According to r2SCAN, La3Co4B4N3 (I4/mmm) has a bulk modulus of 184 GPa.

According to r2SCAN+rVV10, without spin-orbit coupling, averaged at 300 K, over all directions, magnesium orthotellurate (Mg$_3$TeO$_6$) (R$\bar{3}$, no. 148) has a mean hole mass of 6.41 mₑ.

According to r2SCAN, MoSi (P2$_1$3, no. 198) has an energy of the cheapest swap of two unlike atoms of 2.13 eV.

At the r2SCANh level, Zn$_2$BaO$_3$ (Immm, no. 71) shows a calculated band gap of 2.98 eV.

According to r2SCAN, the (01$\bar{1}$2) Ni$_7$Gd$_2$ surface (R$\bar{3}$m, no. 166) has a surface energy of 1.86 J/m2.

At the r2SCAN level, the (10$\bar{1}$2) Zr$_3$C$_2$N surface (P$\bar{3}$m1, no. 164) (remark: on (10−12), O next to Zr, H to C) shows an energy of H2O's fragments side by side in r2SCAN of -1.41 eV.

At the r2SCAN+rVV10 level, Al$_2$GeTe (Pmc2$_1$, no. 26) shows a density of 3.98 g/cm³, an energy above competing phases of 10 meV/atom and a cohesive energy of 3.75 eV/atom.

According to the study of doping limits (r2SCAN, against HSE06's band edges), Ra4SrHf5O15 (R-3m) has a p-type doping limit above the valence-band top of 0.90 eV.

According to HSE06, promethium triiodide (PmI$_3$) (P6$_3$/mmc, no. 194) (remark: 4f levels left out) has a calculated band gap of 2.53 eV.

At the a hydrogen-like model (on r2SCAN's band mass) level, a native Cu interstitial (Cu$_{\mathrm{i}}$) in In$_2$CuAsS$_2$ (I$\bar{4}$m2, no. 119) (remark: a hydrogen-like estimate) shows a defect's donor level, below the conduction-band bottom of 0.01 eV and a defect's deepest level, from the nearer band edge of 0.01 eV.

According to r2SCAN, CrCaO$_3$ (Pnma, no. 62) has a magnetisation of 0.00 T and a lead of parallel spins over the best other order of -25 meV per magnetic atom.

According to r2SCAN+rVV10, the (103) chalcopyrite cadmium tin diarsenide surface has a surface energy of 0.72 J/m2.

According to r2SCAN+U, Mo$_8$Ga$_7$MnO$_{32}$ (Fmm2, no. 42) has a shear modulus of 98 GPa and a Young's modulus of 256 GPa.

According to r2SCAN+rVV10, the (201) Ba$_3$SiS$_5$ surface (Pnma, no. 62) has a surface energy of 0.61 J/m2.

At the the study of doping limits (r2SCAN+rVV10, against HSE06's band edges) level, ordered CdTe$_{0.25}$Se$_{0.75}$ (Pmm2, no. 25) shows a n-type doping limit below the conduction-band bottom of -0.74 eV, a p-type doping limit above the valence-band top of -0.19 eV and a higher doping limit of -0.19 eV.

At the r2SCAN level, the (100) surface of Cu2NiMn3O8 (P4332) (slab: large) shows an adsorption energy of H by r2SCAN of -0.93 eV, an adsorption energy of CH3 by r2SCAN of 0.72 eV and an adsorption energy of H less that of CH3 by r2SCAN of -1.65 eV.

According to r2SCAN, the (10-12) surface of Zr5Si3N (P63/mcm) has a work function of 3.12 eV.

According to HSE06, GaNa$_2$BO$_4$ (I$\bar{4}$, no. 82) has a calculated band gap of 5.71 eV.

According to r2SCAN, O in an interstitial position (O$_{\mathrm{i}}$) in γ-Nb$_4$N$_3$ has a binding energy of one added O atom of 2.47 eV, a volume that one added O atom takes up of 4.3 Å³ and a change of the cell's net moment with one O atom added of 0.00 μB.

According to r2SCAN+DMFT at 600 K with a fixed double counting, CoFe$_7$ (Im$\bar{3}$m, no. 229) (double counting: fixed, kelvin: 600) has a magnetic ions' share of the states at the poorer edge of the gap by DMFT, taken as 0 if there is no gap or a wide band sets it of 0.00 %.

At the derived from HSE06, and from the study of doping limits (r2SCAN, against HSE06's band edges) level, CuPS (Pnma, no. 62) shows a span between the two doping limits of 2.30 eV.

At the r2SCAN level, the (101) L10 NiFe surface (P4/mmm, no. 123) shows an adsorption energy of F by r2SCAN of -1.09 eV.

At the vdW-DF3-opt2 level, ScSbSe$_3$ (R3m, no. 160) shows a volume of 25.2 Å³/atom.

At the r2SCAN level, a neutral Al monovacancy (VAl) in rhombohedral AlBiO$_3$ shows a change of the net moment by a vacancy of 1 μB.